DFT results

Q: What does r²SCAN give for the (11-20) facet of rhombohedral Cu4Al3 (R3m, No. 160) (5.4 Å thick film)?
A: The mean nearest-neighbor separation is 2.440 Å, the distance between the top and bottom atomic planes of the slab is 4.270 Å and the closest atom–atom distance is 2.397 Å.